{"formula": "Ba₃Ag₂Sn₂(010) surface", "sg": "C2/m, #12", "case": "9.9 Å film", "xc": "DFT-r2SCAN", "surface energy [J/m2]": 0.63}